Computed values

compound  space group  system  functional  result  lab value
YCCl  C2/m  -  PBE  total magnetic moment per atom 0.0 μB per atom  -
SrYCuSe3  Cmcm  -  r2SCAN  electron DOS mass 0.72 mₑ; m*e along the lightest axis 0.36 mₑ; largest principal value of the conduction-band effective mass tensor 1.05 mₑ; energy of the next band above the CBM at the same k-point, relative to the CBM 0.59 eV; density of states effective mass of holes mdh 1.15 mₑ; smallest principal effective mass of holes 0.60 mₑ  -
YPtSb  P63mc  -  r2SCAN  E_form -1.2 eV atom⁻¹  -
ordered In2Te2Se0.5S0.5  P3m1  -  r2SCAN+rVV10  E_form -0.5 eV atom⁻¹  -
PbHfCl6  P-31c  -  r2SCAN+rVV10  ρ_calc 4.46 g/cm^3; energy above the convex hull of competing phases 17 meV atom⁻¹; cohesive energy 4.09 eV atom⁻¹  -
Li2BeF4  Pnma  -  r2SCAN, of the electrons alone, at long wavelengths  birefringence Δn 0.009; index of refraction 1.386  Li2BeF4 (rhombohedral, R-3): size of the birefringence 0.006, refractive index 1.3
Zn2Ga7P9  Imm2  -  PBEsol, quasi-harmonic to first order  αL (directional mean, 300 K, PBEsol) 5.9 ppm/°C; mean linear CTE (300–1000 K, PBEsol) 6.9 ppm/°C; PBEsol Grüneisen parameter γ at 300 K 0.77; (∂P/∂T)_V at 300 K from PBEsol 1.43 MPa/K  -
SrSb2SeF  I4/mmm  -  r2SCAN, for the best-conducting or the mean polarisation  lowest plasmon energy for the most conductive or the average polarisation 4.08 eV  -
LiB3O5  I-42d  -  r2SCAN+rVV10  E_form -2.6 eV atom⁻¹  Li2B6O10 (Pna21): formation enthalpy -1113.7 kcal/mol (polycrystal, 298 K, solution calorimetry)
AlHf2N3  R3m  -  r2SCAN+rVV10  ρ_calc 10.33 g/cm^3; cohesive energy 6.90 eV atom⁻¹; total DOS at the Fermi energy 0.17 per eV per atom  -
Na2LiVS4  I-42m  -  r2SCAN  ion-clamped dielectric constant 5.72; frequency of the lowest-lying optical mode 71 cm^-1; maximum phonon frequency ω_max at Γ (with NAC) 504 cm^-1; in-phase vibration frequency of Na and its periodic replicas 131 cm^-1  -
monazite-type LaVO4  -  -  HSE06  theoretical smallest valence-to-conduction band separation at the same k-point 5.25 eV  -
Tl2SnCl4F2  C2/m  -  HSE06  theoretical band gap 4.0 eV  -
SrGaC3  P6/mmm  -  r2SCAN  spectral width of the hyperbolic region 0.00 eV; CIELAB chroma 10; CIELAB lightness 68; redness (a*) 3; b* color value (+ yellow, − blue) -10; minimum ħω_p over polarizations 1.93 eV  -
Ga2Se3  C222  -  HSE06  theoretical smallest valence-to-conduction band separation at the same k-point 1.67 eV; ρ_calc 5.01 g/cm^3; energy above the convex hull of competing phases 20 meV atom⁻¹  Ga2Se3 (α, sphalerite, F-43m): smallest direct gap 2.1 eV
CdZrO3  R3c  temperature: 300  r2SCAN  κL along the highest-κ direction at 300 K (r2SCAN, BTE) 5.75 W/(m·K); lattice thermal conductivity along the least conductive direction at 300 K (BTE, r2SCAN) 5.75 W/(m·K); κL anisotropy (max/min) at 300 K from the r²SCAN phonon BTE 1.00; direction-averaged phonon thermal conductivity of the isotopically pure crystal at 300 K from the Boltzmann transport equation with r2SCAN 5.79 W/(m·K); mean relative phonon linewidth at 300 K (r2SCAN) 3.2 %; coherence fraction κC/(κP + κC) at 300 K from r2SCAN BTE calculations 8 %  -